Computed values

Formula, Case, Method, Remark, Result
gas-phase dissociation SbHMe2⁺ → SbHMe + CH3⁺, -, ωB97M-V//ωB97X-D3(BJ), not checked against measurements, 0 K dissociation energy 3.97 eV
the gas-phase dissociative ionization e⁻ + Ni(N2) → Ni⁺ + N2 + 2 e⁻, -, r2SCAN-D4//ωB97X-D3(BJ), not checked against measurements, 0 K thermochemical threshold energy 9.17 eV
gaseous HfCp2, name: bis(cyclopentadienyl)hafnium, B2GP-PLYP-D3(BJ)//ωB97X-D3(BJ), "the singlet is spin-contaminated, so the true gap is probably about twice this; a ground state's spin is unsure", relative electronic energy of the singlet (triplet = 0) 0.07 eV
hydroxyl-covered monoclinic HfO2(-111) with OH densities of 2.3 nm⁻² (terminal) and 2.3 nm⁻² (bridging), "Si atom (bonded to 3 H and Si) of intact adsorbed Si2H6, coverage 0.76 per nm²", HSE06 ΔSCF on r2SCAN+rVV10 geometries, not checked against measurements, Si 2p3/2 binding energy minus that of Si bonded to 3 H and Si in gaseous Si2H6 -1.81 eV
cyclo[CH(SiH3)CHCHCHCH] adsorbed on Si-terminated Mo3Si(110), -, detailed balance with unit sticking on rev-vdW-DF2, this method missed its lab check on binding energies, log10 k_des (s⁻¹) at 200 °C -2.1; log10 k_des (s⁻¹) at 300 °C 1.6; log10 k_des (s⁻¹) at 400 °C 4.2
the gas-phase dissociative electron attachment e⁻ + InCl(NMe2) → InCl + NMe2⁻, -, B2GP-PLYP-D3(BJ)//ωB97X-D3(BJ), not checked against measurements, 0 K thermochemical threshold energy 0.07 eV
the gas-phase dissociation ZrF3(OH) → ZrF2(OH) + F, -, r2SCAN-D4//ωB97X-D3(BJ), not checked against measurements, "bond strength (BDE, 0 K) 6.70 eV"
amorphous phase of In-Ga-Zn-O with 2:1:1 cation stoichiometry, "O atom (bonded to 2 In and 1 Ga; 3.85 Å from the defect) at an O vacancy holding one H (charge -1; as H on metal; the missing O was bonded to 1 In, 1 Ga and 1 Zn; nearest metals In at 2.2 Å, In at 2.6 Å, Ga at 3.3 Å, Zn at 3.6 Å and Ga at 3.8 Å)", DFT-r2SCAN, "not checked against measurements; a learned potential made the glass; it may ionize in a larger cell; metals trap two of the electrons, and in HSE06 such forms are almost never as stable as charge +1; includes a lasting rearrangement of the glass; without the cell's charged background, about 0.2 eV higher per unit of positive charge; with the core hole its sign may differ", "O 1s binding energy shift without final-state effects, relative to the O average in the defect-free film 0.00 eV; initial-state O 1s core-level binding energy shift relative to the same atom in the defect-free structure 0.18 eV"
amorphous indium gallium oxide with an atomic In:Ga ratio of 1:1, "In atom (with a share of the trapped electrons; neighbours O at 2.08, 2.14, 2.19 and 2.21 Å; nearest metal In at 2.93 Å; 2.53 Å from the defect) at interstitial H (charge -1; as a hydroxyl; nearest metals Ga at 2.3 Å, In at 2.5 Å, In at 2.7 Å, In at 2.7 Å and In at 2.9 Å)", LAK on r2SCAN geometries, "such values missed their lab check, which had only other elements; a learned potential made the glass; metals trap two of the electrons, and in HSE06 such forms are almost never as stable as charge +1", ¹¹⁵In C_Q 251 MHz; η_Q 0.10
bare C54-TiSi2(001), "surface Ti atom (bonded to 8 Si, and to F of the adsorbate; 0.1 Å above the adsorbate-free surface's top heavy atom; one of 3 alike) beside reacted ClF3 (split into Cl (on Ti) and 3 × F (on Ti)), coverage 0.64 per nm²", r2SCAN ΔSCF on r2SCAN+rVV10 geometries, "its lab check passed, but had no case like this; the thin slab distorts; the surface is metastable, as it has a lower form; its calibration, in a metal, may not carry over; other products may be lower", Ti 2p3/2 XPS peak position on a Fermi-referenced binding-energy scale calibrated with one measured line 454.55 eV
amorphous phase of In-Ga-Zn-O with 3:1:2 cation stoichiometry, "O atom (bonded to 3 In and 1 Zn; 2.83 Å from the defect) at an O vacancy holding one H (charge +1; as H on metal; the missing O was bonded to 3 In; nearest metals In at 2.0 Å, In at 2.3 Å, In at 2.5 Å, Zn at 3.6 Å and In at 3.7 Å)", LAK on r2SCAN geometries, such values missed their lab check; a learned potential made the glass, ¹⁷O quadrupolar coupling constant C_Q -2.36 MHz
ferroelectric orthorhombic (Pca2_1) HfO2 with 1.56% uncompensated oxygen vacancies (per O site), "(001) film at +2% biaxial strain, Hf32O63 cell, uniform polarization reversal with the polar and spacer layers swapping roles", DFT-r2SCAN, not checked against measurements, barrier height for polarization switching 23.8 meV per formula unit; end-point energy difference of the switching path (final minus initial) at fixed dopant arrangement 9.9 meV per formula unit; P_sp (half the switching charge along c) 44.3 μC cm⁻²